Relaxed structures from a DFT study of these cases:
- bulk tetragonal (P4mm) PbZr0.5Ti0.5O3; ordered alloy, stress-free
- bulk CsCl-type RhAl; stress-free
- a shorted capacitor of tetragonal (P4mm) PbZr0.5Ti0.5O3 (001) between Rh-ended RhAl(001) electrodes; 17 cation planes thick, ending in PbO, ordered alloy, CsCl-type RhAl strained to fit the film, abrupt single-domain model

They can include metastable forms, forms that only their symmetry keeps from distorting, and reference structures, such as a clean host or a free molecule. Many lattices were held, and may come from another functional. Learned potentials proposed many of the starting structures, and made any amorphous part.

A periodic stack of film and electrode (12 Al, 50 O, 18 Pb, 16 Rh, 8 Ti and 8 Zr atoms), relaxed in r2SCAN+rVV10 with its third lattice vector free:
112
Lattice="5.6398 0 0 0 5.6398 0 0 0 48.0762" pbc="T T T"
Pb 0 0 0.105
Pb 2.82 2.82 0.105
O 1.36 1.46 1.624
O 4.28 1.46 1.624
O 1.36 4.18 1.624
O 4.28 4.18 1.624
Zr 2.82 0 1.886
Ti 0 2.82 1.984
O 0 2.82 3.739
O 2.82 0 3.877
Pb 0 0 4.28
Pb 2.82 2.82 4.28
O 1.362 1.458 5.842
O 4.278 1.458 5.842
O 1.362 4.181 5.842
O 4.278 4.181 5.842
Zr 2.82 0 6.156
Ti 0 2.82 6.221
O 0 2.82 7.978
O 2.82 0 8.145
Pb 0 0 8.532
Pb 2.82 2.82 8.532
O 1.362 1.458 10.096
O 4.278 1.458 10.096
O 1.362 4.181 10.096
O 4.278 4.181 10.096
Zr 2.82 0 10.413
Ti 0 2.82 10.476
O 0 2.82 12.233
O 2.82 0 12.404
Pb 0 0 12.787
Pb 2.82 2.82 12.787
O 1.362 1.458 14.351
O 4.278 1.458 14.351
O 1.362 4.181 14.351
O 4.278 4.181 14.351
Zr 2.82 0 14.668
Ti 0 2.82 14.73
O 0 2.82 16.486
O 2.82 0 16.658
Pb 0 0 17.041
Pb 2.82 2.82 17.041
O 1.362 1.458 18.604
O 4.278 1.458 18.604
O 1.362 4.181 18.604
O 4.278 4.181 18.604
Zr 2.82 0 18.921
Ti 0 2.82 18.984
O 0 2.82 20.74
O 2.82 0 20.911
Pb 0 0 21.294
Pb 2.82 2.82 21.294
O 1.362 1.458 22.858
O 4.278 1.458 22.858
O 1.362 4.181 22.858
O 4.278 4.181 22.858
Zr 2.82 0 23.175
Ti 0 2.82 23.237
O 0 2.82 24.994
O 2.82 0 25.164
Pb 0 0 25.545
Pb 2.82 2.82 25.545
O 1.362 1.458 27.109
O 4.278 1.458 27.109
O 1.362 4.181 27.109
O 4.278 4.181 27.109
Zr 2.82 0 27.432
Ti 0 2.82 27.485
O 0 2.82 29.243
O 2.82 0 29.419
Pb 0 0 29.777
Pb 2.82 2.82 29.777
O 1.363 1.457 31.332
O 4.277 1.457 31.332
O 1.363 4.183 31.332
O 4.277 4.183 31.332
Zr 2.82 0 31.707
Ti 0 2.82 31.703
O 0 2.82 33.483
O 2.82 0 33.725
Pb 0 0 33.862
Pb 2.82 2.82 33.862
Rh 2.82 0 36.275
Rh 0 2.82 36.311
Rh 0 0 36.427
Rh 2.82 2.82 36.427
Al 1.408 1.412 37.822
Al 4.232 1.412 37.822
Al 1.408 4.228 37.822
Al 4.232 4.228 37.822
Rh 2.82 0 39.421
Rh 0 2.82 39.446
Rh 0 0 39.474
Rh 2.82 2.82 39.474
Al 1.409 1.411 40.989
Al 4.231 1.411 40.989
Al 1.409 4.229 40.989
Al 4.231 4.229 40.989
Rh 0 0 42.548
Rh 2.82 0 42.545
Rh 0 2.82 42.548
Rh 2.82 2.82 42.548
Al 1.41 1.41 44.133
Al 4.23 1.41 44.133
Al 1.41 4.23 44.133
Al 4.23 4.23 44.133
Rh 0 0 45.537
Rh 2.82 2.82 45.537
Rh 2.82 0 45.689
Rh 0 2.82 45.67
O 0 2.82 47.591
O 2.82 0 47.689
